Computed values

substitutional W on the Si site at the (112)[1-10] symmetric tilt grain boundary of C11b MoSi2 (GB solute coverage = 1.22 atoms nm⁻²) was studied in RPBE (remark: not checked against measurements), where its segregation energy at the most favourable site relative to the corresponding bulk MoSi2 site, negative if bound equals -2.36 eV.